With LAK, we obtain for barium strontium nickel oxide (BaSrNi2O6) in Fm-3m, No. 225 (remark: doubtful: it includes the strain energy of another functional's geometry) a mixing enthalpy with respect to Pm-3m SrNiO3 and Pm-3m BaNiO3 of 11.28 meV per atom.